First-principles data

1. gas-phase reaction LaCp2(OiPr) → LaCp2 + OiPr: a collision-limit estimate on ωB97M(2)//PBE0-D3(BJ) (remark: not checked against measurements) upper limit of log10 k∞ (k∞ in s⁻¹) at 200 °C -33.8, upper limit of log10 k∞ (k∞ in s⁻¹) at 300 °C -24.5, upper limit of log10 k∞ (k∞ in s⁻¹) at 400 °C -18.0
2. gas-phase reaction Ru(CO)4(PF3) → Ru(CO)4 + PF3: a collision-limit estimate on r2SCAN-D4//PBE0-D3(BJ) (remark: not checked against measurements) upper limit of log10 k∞ (k∞ in s⁻¹) at 200 °C 3.0, upper limit of log10 k∞ (k∞ in s⁻¹) at 300 °C 5.8, upper limit of log10 k∞ (k∞ in s⁻¹) at 400 °C 7.7